Simulation summary

Q: What does rev-vdW-DF2 give for O2 on Pt(111) precovered with 0.25 ML O in fcc sites, (2×2) cell (coverage 0.94 per nm², intact) (remark: not checked against measurements)?
A: The adsorption energy (negative if bound) is -0.42 eV.

Task: estimate the DFT-r2SCAN result for lanthanum substituting for aluminum near the interface of amorphous Al2O3 on amorphous InGa3Zn2O8 (0.4 Å into the amorphous InGa3Zn2O8 from interface 1, at a site bonded to 5 O) (remark: one site in one model; shallow levels aren't counted; includes a wider rearrangement of the stack).
Answer: stable charge with the Fermi level at the VBM of amorphous InGa3Zn2O8 2 e and stable charge with the Fermi level at the CBM of amorphous InGa3Zn2O8 0.00 e